When trigonal Cd2Mg4S5Se (space group P3m1, no. 156) (applied [11-20]–[0001] shear of +1.5%) is calculated with MS0, the conduction-band effective mass is 0.29 m0.